Calculated properties

amorphous SiO2 with 4.1 Si-CH3 per nm², O atom (in C7H6O; bonded to C, and to Si of the surface) of reacted benzaldehyde (turned into C8H9O (with CH3 from the slab, on Si)), coverage 0.69 per nm²; PBEsol ΔSCF on r2SCAN+rVV10 geometries (remark: not checked against measurements; one small patch, and a learned potential made the glass; other products may be lower); core-level O 1s binding-energy shift (relative to O bonded to C in gaseous benzaldehyde) -0.61 eV
a-InGaZnO4 at a low density of 4.75 g/cm³, O atom (of a hydroxyl; neighbours Zn at 2.12 Å (which has 4 O), Zn at 2.13 Å (4 O), In at 2.21 Å (6 O); H at 0.996 Å; 1.0 Å from the defect) at interstitial H (charge +1; as a hydroxyl; nearest metals Zn at 2.5 Å, In at 2.6 Å, Zn at 2.6 Å, In at 2.8 Å and In at 3.0 Å); LAK on r2SCAN geometries (remark: such values missed their lab check; a learned potential made the glass); ¹⁷O C_Q -4.62 MHz; asymmetry parameter η of the electric field gradient tensor 0.56
dissociative electron attachment to gas-phase HfClBr3 yielding HfClBr2⁻ + Br; B2GP-PLYP-D3(BJ)//ωB97X-D3(BJ) (remark: not checked against measurements); reaction threshold energy from thermochemistry at 0 K 3.27 eV
diamond cubic silicon (space group Fd-3m, no. 227), substitutional molybdenum (Mo_Si), charge -1, spin 1/2, about D2d symmetry, nucleus: Si with 4 Si at 2.36 Å, 6.67 Å from the atom with the most spin, mean of 8 alike; r2SCAN on HSE06 geometries (remark: the isotropic part lacks core polarization); ²⁹Si isotropic hf coupling (A_xx + A_yy + A_zz)/3 3.41 MHz; anisotropic ²⁹Si hyperfine constant b (A∥ = a + 2b) 0.05 MHz
O(2×2)/Ru(0001) surface with hcp-site O at 1/4 ML coverage, surface Ru atom (bonded to 9 Ru, and to F of the adsorbate; 1.2 Å below the adsorbate-free surface's top heavy atom; one of 2 alike) beside intact adsorbed MoF6, adsorbed at a surface density of 0.99 × 10¹⁴ per cm²; r2SCAN on r2SCAN+rVV10 geometries (remark: partly dissociated, with a bond stretched by over 18%); ground-state QTAIM charge of Ru 0.21 e; atoms-in-molecules (AIM) charge on Ru with the core vacancy present and its charge counted -0.10 e
gaseous WCp, name: (cyclopentadienyl)tungsten; r2SCAN-D4//ωB97X-D3(BJ) (remark: not checked against measurements; a ground state's spin is unsure); vertical detachment energy of the anion 0.77 eV
Σ33(441)[1-10] STGB in an fcc gold bicrystal; r2SCAN (remark: not checked against measurements); W_sep referenced to bulk-cut surfaces after relaxation 1.71 J/m2; perfect-crystal cleavage energy for the planes of the boundary 2.07 J/m2
(O2)_i in a-InGaO (In:Ga = 1:2), cavity-adjacent position occupied in the 0 charge state by spin-triplet O2, both O atoms uncoordinated by metal; HISS (remark: a learned potential made the glass; not checked against measurements, and a related check on crystals missed; one site in one model); (0/−1) CTL below the CBM 0.97 eV